Simulation summary

crystal	system	functional	remark	ΔEB(O 1s, initial state) with respect to the pristine-film O average [eV]	initial-state O 1s core-level binding energy shift relative to the same atom in the defect-free structure [eV]
reduced-density amorphous InGaZnO₄ (ρ = 5.53 g cm⁻³)	O atom (bonded to 1 Ga and 2 Zn; to 1 Ga and 3 Zn without the defect; 2.88 Å from the defect) at an O vacancy (charge +2; the missing O was bonded to 1 Ga and 3 Zn; nearest metals Ga at 2.3 Å, Zn at 2.6 Å, Zn at 3.1 Å, Zn at 3.5 Å and Ga at 3.6 Å)	r²SCAN	not checked against measurements; a learned potential made the glass; without the cell's charged background, about 0.2 eV higher per unit of positive charge; with the core hole its sign may differ	-0.70	0.02